Simulation summary

r2SCAN with spin–orbit coupling gives Y6Ge3S14 (space group No. 143) (remark: The undoped crystal's own electrons and holes change the coefficient by 10 μV/K or more up to 10¹⁸ per cm³ at 900 K, and the second set's often at heavier doping and lower temperature too. Those values hang on the gap, and on giving electrons and holes the same relaxation time. r2SCAN usually makes a gap too narrow. HSE06 gives these bands a gap of 1.98 eV; The holes are so heavy that they may hop rather than move in bands, which the calculation assumes) an equilibrium electron-hole pair density of the undoped crystal at 900 K of 6.4e+16 cm^-3.
HSE06 with spin–orbit coupling predicts that Mg6Ge2Si (space group Immm) has an equilibrium electron-hole pair density of the undoped crystal at 300 K of 1.6e+15 cm^-3, an equilibrium electron-hole pair density of the undoped crystal at 600 K of 5.3e+17 cm^-3 and an equilibrium electron-hole pair density of the undoped crystal at 900 K of 5e+18 cm^-3.